Computed values

formula  system  theory  remark  result
dissociative electron attachment to gas-phase VBr₄ yielding Br⁻ and VBr₃  -  ωB97M-V//ωB97X-D3(BJ)  not checked against measurements; unsure, as CCSD(T) disagrees  thermochemical threshold energy at 0 K -1.12 eV
CH₃CNCH₃* → CH₃CNCH₂* + H* on Ni/Si-terminated NiSi(111)  -  rev-vdW-DF2  not checked against measurements  reaction energy (each species adsorbed separately) 0.07 eV
Si–O bond cleavage in SiF₃-OSi(OH)₃ (SiO₂ cluster model) by two HF molecules in aqueous solution  1 M pre-complexed etchant, +3 explicit H2O, associative route  ωB97M-V/C-PCM//B3LYP-D4  this method missed its lab check  Gibbs energy barrier at 25 °C (largest rise from the reactants or any minimum reached first) 52.7 kJ/mol; log10 of the Eyring rate per bond in s⁻¹ (25 °C, 1 mol/L of preassociated etchant) 3.6
the gas-phase dissociation Si2H5Cl → SiH2Cl + SiH3  parent molecule: chlorodisilane  r²SCAN-D4//ωB97X-D3(BJ)  not checked against measurements  bond dissociation energy at 0 K 3.00 eV
zircon-type HfSiO₄  vacant hafnium site, charge state -3, total spin 1/2, point group approx. Cs  DD-PBE0 on HSE06 geometries  this charge is never the stable one  net spin on all the Hf atoms -0.01 electrons; net spin on all the O atoms 1.01 electrons; net spin on all the Si atoms -0.01 electrons
clean Si(001)-(2×1) with a subsurface As atom under the reaction site  reaction SiH4(g) → SiH3* + H* (dissociative adsorption) at the two atoms of one dimer (bare Si and bare Si), surface supercell of 2.36 nm²  RPBE//r²SCAN+rVV10  r2SCAN+rVV10 missed its lab check on barriers; its electronic state is in doubt  activation barrier (from the adsorbed state) 0.21 eV; transition-state energy (relative to the separated reactants) 0.42 eV; reverse barrier 1.91 eV; overall barrier (largest rise from any state to a later one) 0.42 eV
amorphous Si₂N₂O surface with 1.7 NH₂/nm², 3.4 OH/nm² and 3.4 NH/nm²  etch step (*NH)(*O)SiF2 + HF(g) + HF(g) → (*O)SiF3···*NH2 + HF(g) (HF adding across the Si-N back bond, with a second HF as the proton's relay; once the site has reacted with 1 HF), Si–F = 1.58/1.60 Å, Si–O = 1.62 Å and Si–N = 1.68 Å at the reacting Si before the step, 1.18 nm² supercell  r²SCAN+rVV10  this method missed its lab check on barriers; a higher saddle may lie on the way; its edge-sharing tetrahedra may be unusually reactive; one patch of a glass that a learned potential made; one site of one small amorphous model; the surface is metastable, as it has a lower form  activation barrier (from the adsorbed state) 0.87 eV; transition-state energy (relative to the separated reactants) -0.46 eV; reverse barrier (from the adsorbed products) 0.61 eV; overall barrier (largest rise from any state to a later one, desorption included) 0.92 eV
aqueous-phase Si–H bond breaking induced by OH⁻ in the Si(GeH₃)(SiH₃)₂–H cluster representing SiGe  extra explicit waters: 3, etchant: 1 M, mechanism: associative  LC-ωPBE-D3(BJ)/SMD//B3LYP-D4  this method missed its lab check  Gibbs energy barrier at 25 °C (largest rise from the reactants or any minimum reached first) 87.6 kJ/mol; log10 of the Eyring rate per bond in s⁻¹ (25 °C, 1 mol/L of etchant) -2.6
gas-phase reaction W(vinyl)F5 → WF5 + vinyl  -  a collision-limit estimate on CCSD(T)//PBE0-D3(BJ)  not checked against measurements  log10 of an upper bound on the high-pressure rate constant in s⁻¹ (200 °C) -6.0; log10 of an upper bound on the high-pressure rate constant in s⁻¹ (300 °C) -1.5; log10 of an upper bound on the high-pressure rate constant in s⁻¹ (400 °C) 1.6
one Co atom on free-standing graphene with a single C vacancy under 2% biaxial tensile strain  -  HSE06+rVV10 on r²SCAN+rVV10 geometries  not checked against measurements; leaving the opening costs more  barrier to pass through the sheet from where it lands 2.30 eV
gaseous SnF4(AsH3)  name: (arsine)tetrafluorotin  ωB97X-D3(BJ)  -  largest F-Sn-F angle 118 degrees
corundum (Al₂O₃)  strontium on the aluminum site, Δμ_i = 0 for all elements, relative to the elemental phases  HSE06  a lower state may be missing; not checked against measurements  formation energy with Fermi level in mid gap 4.58 eV; most stable charge with Fermi level in mid gap -1 e; formation energy with Fermi level at valence band top (charge +1) 6.30 eV; formation energy with Fermi level at valence band top (charge 0) 7.36 eV; formation energy with Fermi level at valence band top (charge -1) 8.63 eV
NO on Ir(211)  A = 1.09 nm²  rev-vdW-DF2  -  work function (12.8 per nm²) 5.36 eV; mean Bader charge per adsorbate (12.8 per nm²) -0.32 e; work function (13.7 per nm²) 5.62 eV; mean Bader charge per adsorbate (13.7 per nm²) -0.36 e; work function (14.6 per nm²) 5.38 eV; mean Bader charge per adsorbate (14.6 per nm²) -0.30 e
HfO₂ in the tetragonal P42/nmc structure with Be replacing 9.38% of the cations, charge-balanced by vacancies on 4.69% of the O sites  zero pressure, one Hf₂₉Be₃O₆₁ SQS  HSE06  not checked against measurements; the tetragonal cell is distorted, and is tetragonal only on average  calculated band gap (counting any defect levels) 6.01 eV
a 3-atom Ir cluster on Si(100)-(2×1), with one F on each dimer atom  lowest form found, including any reaction with the surface  rev-vdW-DF2  the same calculation in r2SCAN+rVV10 missed its lab check; may include a change of the surface itself; an atom lies within the surface; it reacts with the surface, and a lower structure may well be missing  energy per atom relative to the bulk metal 0.45 eV; binding energy per atom against free atoms (positive if bound) 7.26 eV
the aqueous cleavage of the Ge-Ge bond of GeH2(GeH3)-GeH3 (a cluster model of germanium) by HO2⁻ (keeping its O-O bond)  3 further explicit waters, etchant at 1 mol/L, direct path with no adduct  ωB97M-V/C-PCM//B3LYP-D4  this method missed its lab check  Gibbs energy of the reactant complex relative to the separated reactants (25 °C) 29.4 kJ/mol; Gibbs energy of the intermediate relative to the separated reactants (with the bond broken and a new group on the center, 25 °C) 85.3 kJ/mol; Gibbs energy of the second transition state relative to the separated reactants (H transfer, 25 °C) 99.4 kJ/mol; Gibbs energy of the product complex relative to the separated reactants (25 °C) 44.2 kJ/mol
the aqueous oxidation of the Ge-Si bond of GeF3-SiH3 (a cluster model of SiGe) by HO2⁻  3 further explicit waters, etchant at 1 mol/L, multistep oxidation  ωB97M-V/C-PCM//B3LYP-D4  this method missed its lab check; the change with temperature is unreliable; ωB97M-V's barriers for Ge and SiGe are far above those from measured etch rates  log10 of the Eyring rate per bond in s⁻¹ (80 °C, 1 mol/L of etchant) 2.0
ligand exchange [Ti(OH)₄(H₂O)₂] + C₅H₈O₂ → [Ti(C₅H₇O₂)(OH)₃(H₂O)] + 2 H₂O in water  ligand, in any protonation state: acetylacetonate  r²SCAN-D4/SMD//B3LYP-D4 with no outer waters  not checked against measurements, and ωB97M-V/SMD's mean absolute error on binding constants is 8.1 log units  log10 of the equilibrium constant at 25 °C 10.9
AlN  vacancy–oxygen defect pair (Va_{Al}–O_{N}), charge state +1, total spin 3/2, point group approx. Cs  PBEsol on HSE06 geometries  a state with opposed spins is lower; the ground state is unsure  net spin on all the Al atoms 0.07 electrons; net spin on all the N atoms 2.91 electrons; net spin on all the O atoms 0.02 electrons
gaseous ZrCpH  name: (cyclopentadienyl)hydridozirconium  B2GP-PLYP-D3(BJ)//ωB97X-D3(BJ)  the singlet is spin-contaminated, so the true gap is probably about twice this  electronic energy of the singlet relative to the triplet 0.13 eV
a-In-Ga-O (cation ratio In:Ga = 2:1)  Ga atom (bonded to 4 O; 2.69 Å from the defect) at interstitial H (charge -1; as H on metal; nearest metals In at 1.9 Å, In at 2.0 Å, In at 2.4 Å, Ga at 2.7 Å and Ga at 3.2 Å)  r2SCAN  not checked against measurements; a learned potential made the glass; usually not the lowest form at this charge; without the cell's charged background, about 0.2 eV higher per unit of positive charge; with the core hole its sign may differ  initial-state Ga 1s binding-energy shift (relative to its element's mean in the defect-free film) 0.01 eV; initial-state Ga 1s binding-energy shift (relative to the same atom without the defect) 0.03 eV
Cr3Si-type Mo₃Al  geometry optimized at the r²SCAN level  PBEsol + Boltzmann transport with a constant relaxation time  the same calculation in r2SCAN missed its lab check on Hall coefficients for a constant mean free path; the mean Hall coefficient's sign depends on the scattering that is assumed  ordinary weak-field Hall coefficient at 295 K (negative if electron-like) 0.214 ×10⁻¹⁰ m³/C
gas-phase reaction SbOCl₃⁻ → SbOCl₂ + Cl⁻  -  ωB97M-V//ωB97X-D3(BJ)  not checked against measurements  dissociation energy at 0 K 2.05 eV
gas-phase ion-pair formation e⁻ + BMe2(NSi2H6) → BMe2⁺ + NSi2H6⁻ + e⁻  -  PBE0-D3(BJ)//ωB97X-D3(BJ)  not checked against measurements  thermochemical threshold energy at 0 K 8.81 eV